Within HSE, a palladium-for-vanadium substitution in L12 VCo3 (1 in every 8 substituted) is found to have an average DOS within approximately ±0.4 eV of the Fermi level of 0.439 states/eV per atom.
Within HSE, Pb4 S2 Sn3 Te5 (P1) is found to have a computed largest Eg near the Fermi energy of 0.485 eV and a computed occupied-unoccupied gap of 0.485 eV.
Within PBEsol+DMFT, Cu substituting for Ir in Hf2MnIr (Fm-3m) (1 in 8) is found to have a maximum dynamically screened moment of a d shell in the paramagnetic state of 0.224 μB and an instantaneous d-shell moment (maximum over sites) of 1.751 μB.
A (10-10) slab of Ba1 K1 Sb1 (P6_3/mmc) (slab thickness = 10.3 Å) was studied in r²SCAN, where its work function equals 3.3 eV.
Al4 As1 Sb3 (P3m1) was studied in r²SCAN, where its electron effective mass m* equals 0.15 mₑ.
Within SOGGA, a chromium-for-iron substitution in B2 Fe3 Zr1 (P6/mmm) (1 in every 18 substituted) is found to have an average DOS within approximately ±0.4 eV of the Fermi level of 0.775 states/eV per atom, a spin polarisation in the vicinity of the Fermi level of -37.73 %, a total spin magnetic moment of the cell of 19.55 μB and a maximum site-projected spin moment of 1.282 μB.
Si9 Sn1 (I-4) was studied in TPSS, where its computed largest Eg near the Fermi energy equals 0.644 eV and its computed occupied-unoccupied gap equals 0.644 eV.
Au1 C2 Nb4 Si1 (P-6m2) was studied in BEEF-vdW, where its average DOS within approximately ±0.2 eV of the Fermi level equals 0.558 states/eV per atom.
Within r²SCAN, a neutral palladium vacancy (next to 8 Pd and 4 Ti) in Pd6 Sc1 Ti1 (P4/mmm) (32-atom simulation cell) is found to have a mean outward relaxation of the nearest neighbours around the defect of -0.054 Å and a maximum host-atom displacement of 0.083 Å.
Within HSE, a (110) slab of Co1 Ir1 Sc1 Sn1 (F-43m) (slab thickness = 8.9 Å) is found to have an average DOS within approximately ±0.2 eV of the Fermi level of 0.248 states/eV per atom, a spin polarisation in the vicinity of the Fermi level of 29.24 % and a maximum site-projected spin moment of 1.731 μB.
Hf substituting for La in LaCuO3 (R-3c) (1 in 8) was studied in r²SCAN, where its cell parameter a equals 5.446 Å, its unit-cell parameter c equals 13.38 Å, its average distance from the dopant site to its 9 nearest neighbors equals 2.379 Å and its relative change in mean atomic volume equals 0.040 %.
Within r²SCAN, neutral platinum on the cobalt site in Al1 Co2 Cu12 Pt1 (C2/m) (32-atom simulation cell, with respect to the elemental phases) (remark: doubtful) is found to have an energy of formation of -1.0 eV.